First-principles data

Cd2SnSSe2 [P3m1, No. 156] | DFT (r2SCAN) | volume: 30.2 Å³/atom